First-principles data

Calculations on Ni₃PtSi₄ (Pm) (uniaxial [010] strain of +1.5%) with PBE yield an atomic volume of 13.1 Å³ per atom.
Calculations on a two-dimensional crystal of SeTeZr (uniaxial strain of +1.6% in the sheet plane, transverse to the shortest primitive vector) with PBEsol yield a ⟨dNN⟩ of 2.736 Å, an out-of-plane distance between the outermost atoms of 3.362 Å, a minimum first-shell distance around Te of 2.896 Å, a maximum distance from Te to its first-shell neighbors of 2.910 Å and a lateral strain ε_lat (in-plane) of -0.282 %.